- CdTe (F-43m) with Cu on 3.12% of the Cd sites (4.5×10²⁰ cm⁻³), periodic array of neutral dopants, at the undoped r2SCAN+rVV10 lattice, no spin-orbit coupling: TASK on r2SCAN geometries (remark: the same calculation in HSE06 missed its lab check) computed band gap change of the undoped host at the same hole concentration in a jellium background 0.017 eV, absorption-edge blueshift for the pristine host with as many holes and a uniform compensating background 0.257 eV, hole effective mass from the plasma frequency (undoped host in jellium, same p) 0.622 m₀, unscreened ħω_p (undoped host, same hole concentration in jellium) 1.00 eV
- CdTe (F-43m) with Sb on 6.25% of the Te sites (9.0×10²⁰ cm⁻³), periodic array of neutral dopants, at the undoped r2SCAN+rVV10 lattice, no spin-orbit coupling: TASK on r2SCAN geometries (remark: the same calculation in HSE06 missed its lab check) computed band gap change of the undoped host at the same hole concentration in a jellium background 0.033 eV, absorption-edge blueshift for the pristine host with as many holes and a uniform compensating background 0.393 eV, hole effective mass from the plasma frequency (undoped host in jellium, same p) 0.646 m₀, unscreened ħω_p (undoped host, same hole concentration in jellium) 1.39 eV
- Si$_3$Ge (P-4m2) doped with bismuth to 1.9×10²⁰ cm⁻³ (1.56% of the germanium sites), chemically ordered alloy, periodic neutral impurities, r2SCAN lattice of the undoped host, spin-orbit coupling neglected: r²SCAN (remark: the same calculation in HSE06 missed its lab check) computed Δ(E$_C$ − E$_V$) of the pristine host with the same density n of jellium-compensated electrons 0.001 eV
- α-Ga$_2$O$_3$ (R-3c) with 1.56 % of the Ga atoms substituted by Ta, i.e. 6.5×10²⁰ Ta per cm³, neutral dopants repeated periodically, r2SCAN lattice constants of the undoped host, site symmetry 1, SOC neglected: r²SCAN (remark: the same calculation in HSE06 missed its lab check; another form is close in energy, and other methods may prefer it) computed Δ(E$_C$ − E$_V$) of the pristine host with the same density n of jellium-compensated electrons -0.009 eV, optical effective mass of the undoped host with the same number of electrons added in a jellium background 0.373 m₀, unscreened ħω_p (undoped host, same electron count, jellium background) 1.55 eV
- heavily magnesium-doped GaP (F-43m, 1.5×10²¹ dopant atoms/cm³ on 6.25% of the gallium sites), regularly spaced neutral dopants, constrained to the pristine r2SCAN cell, no SO coupling: r²SCAN (remark: the same calculation in HSE06 missed its lab check) computed band gap change of the undoped host at the same hole concentration in a jellium background 0.047 eV, hole effective mass from the plasma frequency (undoped host in jellium, same p) 0.488 m₀, unscreened ħω_p (undoped host, same hole concentration in jellium) 2.09 eV
- heavily germanium-doped GaSb (F-43m, 1.1×10²¹ dopant atoms/cm³ on 6.25% of the antimony sites), neutral dopant repeated periodically, cell clamped at the dopant-free r2SCAN+rVV10 lattice, SO coupling ignored: LAK on r2SCAN geometries (remark: the same calculation in HSE06 missed its lab check) computed band gap change of the undoped host at the same hole concentration in a jellium background -0.010 eV, absorption-edge blueshift for the pristine host with as many holes and a uniform compensating background 0.694 eV, hole effective mass from the plasma frequency (undoped host in jellium, same p) 0.356 m₀, unscreened ħω_p (undoped host, same hole concentration in jellium) 2.06 eV
- Ge (Fd-3m) doped with 0.781 at.% substitutional Zn (3.4×10²⁰ cm⁻³), periodically repeated neutral dopants, lattice constants fixed at the undoped r2SCAN values, no SOC, L-point conduction band edge: TASK on r2SCAN geometries (remark: the same calculation in HSE06 missed its lab check; the band edge that is followed isn't the host's outermost in this method) computed band gap change of the undoped host at the same hole concentration in a jellium background 0.008 eV
- BP (F-43m) with S on 1.56% of the P sites (6.7×10²⁰ cm⁻³), periodic array of neutral dopants, at the undoped r2SCAN lattice, no spin-orbit coupling: r²SCAN (remark: the same calculation in HSE06 missed its lab check) computed Δ(E$_C$ − E$_V$) of the pristine host with the same density n of jellium-compensated electrons -0.005 eV, optical effective mass of the undoped host with the same number of electrons added in a jellium background 0.376 m₀, unscreened ħω_p (undoped host, same electron count, jellium background) 1.57 eV
- bulk AlAs (F-43m) in which 3.12% of the aluminum sites are occupied by beryllium (impurity density 6.8×10²⁰ cm⁻³), regularly spaced neutral dopants, constrained to the pristine r2SCAN cell, no SO coupling: LAK on r2SCAN geometries (remark: the same calculation in HSE06 missed its lab check) computed band gap change of the undoped host at the same hole concentration in a jellium background 0.021 eV, hole effective mass from the plasma frequency (undoped host in jellium, same p) 0.571 m₀, unscreened ħω_p (undoped host, same hole concentration in jellium) 1.28 eV
- Zn$_2$SnO$_4$ (P$_{4122}$) with Ge at 3.12% of the Zn positions and a dopant density of 7.7×10^20 cm^-3, neutral dopant in a periodic supercell, site coordinated by 6 O, undoped r2SCAN lattice parameters, site symmetry 2, without SOC: r²SCAN (remark: the same calculation in HSE06 missed its lab check; another form is close in energy, and other methods may prefer it) computed Δ(E$_C$ − E$_V$) of the pristine host with the same density n of jellium-compensated electrons -0.021 eV, absorption-edge blueshift for the pristine host with as many added electrons and a uniform compensating background 1.361 eV, optical effective mass of the undoped host with the same number of electrons added in a jellium background 0.469 m₀, unscreened ħω_p (undoped host, same electron count, jellium background) 2.13 eV
- heavily tin-doped BP (F-43m, 2.7×10²¹ dopant atoms/cm³ on 6.25% of the boron sites), regularly spaced neutral dopants, constrained to the pristine r2SCAN cell, no SO coupling: LAK on r2SCAN geometries (remark: the same calculation in HSE06 missed its lab check) computed Δ(E$_C$ − E$_V$) of the pristine host with the same density n of jellium-compensated electrons -0.022 eV, optical effective mass of the undoped host with the same number of electrons added in a jellium background 0.451 m₀, unscreened ħω_p (undoped host, same electron count, jellium background) 2.86 eV
- α-Ga$_2$O$_3$ (R-3c) with 1.04 % of the O atoms substituted by H, i.e. 6.5×10²⁰ H per cm³, regularly spaced neutral dopants, constrained to the pristine r2SCAN cell, no SO coupling: LAK on r2SCAN geometries (remark: the same calculation in HSE06 missed its lab check) computed Δ(E$_C$ − E$_V$) of the pristine host with the same density n of jellium-compensated electrons -0.006 eV, optical effective mass of the undoped host with the same number of electrons added in a jellium background 0.376 m₀, unscreened ħω_p (undoped host, same electron count, jellium background) 1.54 eV